Q: What does PBEsol on HSE06 geometries give for strontium at the aluminum position in AlN (charge +2, spin 3/2, about Cs symmetry, nucleus: Al with 4 N at 1.85 to 1.92 Å, 1.92 Å from the atom with the most spin, mean of 2 alike) (remark: the ground state is unsure; the isotropic part lacks core polarization)?
A: The ²⁷Al Fermi contact coupling A_iso is -6.17 MHz and the ²⁷Al anisotropic hyperfine constant b (A∥ = a + 2b) is 0.20 MHz.